First-principles data

Crystal & Space group & Theory & Remark & Lowest optical-branch frequency at the BZ center (negative for an imaginary mode) [cm-1] \\
\hline
Ti10Sn7 & P-31m & PET-OMAD-S (machine-learned potential) & - & 69.85 \\
MnPt$_{3}$O$_{8}$ & R-3m, rhombohedral & DFT (LDA) & not the ground state & 135.8 \\
AuAg2Sn & I-4m2 & MACE-MPA-0 (machine-learned potential) & - & 69.11 \\
Nb4Sn3 & I4/mmm & DFT (PBEsol) & - & 74.54 \\
Sc$_{2}$Pd$_{2}$Ag & P4/mbm, tetragonal & DFT (PBEsol) & - & 64.26 \\
SbPS4 & C2221 & DFT (LDA) & - & -32.95 \\
Ti$_{4}$Ru$_{5}$Ge & P4/mmm, tetragonal & DFT (PBEsol) & - & 65.40 \\
In2SnTeO8 & Cmmm & MACE-MPA-0 (machine-learned potential) & - & 97.59 \\
YSc2Pd3 & P4/mmm & DFT (PBEsol) & - & 66.44 \\
Fe$_{2}$CuAl$_{3}$ & P4/mmm, tetragonal & DFT (r2SCAN) & doubtful & 133.4 \\
Sr$_{6}$RhSb$_{2}$ & P-62m, hexagonal & DFT (PBEsol) & - & 59.61 \\
CaAuBi$_{2}$ & P4/nmm, tetragonal & DFT (PBEsol) & - & 27.21 \\